| crystal | symmetry | functional | volume-normalised absorption cross-section of a small spherical particle in water over 400–700 nm [μm²/μm³] | volume-normalised absorption cross-section of a small spherical particle in water over 700–1350 nm [μm²/μm³] |
|---|---|---|---|---|
| TaNbSe3 | P2_1/m, monoclinic | DFT (r2SCAN) | 11 | 6.1 |
| Y2Mg2Ru | I4/mmm | DFT (r2SCAN) | 19 | 4.9 |
| Sc4NiAu3 | P4/mmm | DFT (r2SCAN) | 25 | 9.9 |
| La4RuAg | F-43m, cubic | DFT (r2SCAN) | 16 | 4.1 |
| ScMgPd4Ga2 | R-3m, rhombohedral | DFT (r2SCAN) | 23 | 7.0 |
| TiPt12Zn3 | P4/mmm, tetragonal | DFT (r2SCAN) | 11 | 3.7 |
| Nb3C2 | P-3m1, trigonal | DFT (r2SCAN) | 13 | 3.9 |
| Li3Si9B36C | R3m, rhombohedral | DFT (r2SCAN) | 3.2 | 14 |
| Sb4Te3 | R-3m, rhombohedral | r2SCAN+rVV10 | 7.5 | 1.9 |
| LaPtGa | P-6m2, hexagonal | DFT (r2SCAN) | 23 | 6.1 |
| CaRhAs | I4/mmm, tetragonal | DFT (r2SCAN) | 19 | 6.6 |
| CaAg4In6 | I-42m | DFT (r2SCAN) | 13 | 3.0 |
| Hf3Ni2PtZn3 | P-62m, hexagonal | DFT (r2SCAN) | 13 | 7.5 |
| SrRhPdGe2 | P4/nmm, tetragonal | DFT (r2SCAN) | 26 | 5.2 |
| Pd4Ag3Au | I4/mmm, tetragonal | DFT (r2SCAN) | 21 | 5.7 |
| Sc5Rh4Ga | P4/mmm, tetragonal | DFT (r2SCAN) | 20 | 5.6 |
| Au4GaSn | C2/m, monoclinic | DFT (r2SCAN) | 14 | 2.9 |
| Zr3Zn2Al3 | Cmcm, orthorhombic | DFT (r2SCAN) | 16 | 5.4 |
| W3Al | Cmcm, orthorhombic | DFT (r2SCAN) | 8.9 | 3.4 |
| PtGaO4 | I4_1md, tetragonal | DFT (r2SCAN) | 6.6 | 12 |
| HfNb15 | Pm-3m, cubic | DFT (r2SCAN) | 14 | 4.1 |
| MgPt2Zn | Cmmm, orthorhombic | DFT (r2SCAN) | 20 | 5.5 |
| InSb3 | Amm2, orthorhombic | r2SCAN+rVV10 | 8.7 | 2.7 |
| NbNi3Si2 | C2/m | DFT (r2SCAN) | 13 | 5.0 |
| Nb2AsP | Imm2, orthorhombic | DFT (r2SCAN) | 11 | 3.9 |
| Nb5MoSb2 | P-4m2, tetragonal | DFT (r2SCAN) | 9.4 | 3.3 |
| Sc2HfIr3Ge3 | Amm2, orthorhombic | DFT (r2SCAN) | 13 | 5.2 |
| Pd7SbTe2 | I4/mmm, tetragonal | DFT (r2SCAN) | 26 | 6.2 |
| MoAl5 | P321, trigonal | DFT (r2SCAN) | 7.6 | 2.7 |
| Ba2In3Sn | Cm | DFT (r2SCAN) | 12 | 4.9 |
| PdPt5 | P4/mmm, tetragonal | DFT (r2SCAN) | 11 | 1.9 |
| Rh4PdIn5 | P4/mmm, tetragonal | DFT (r2SCAN) | 21 | 7.6 |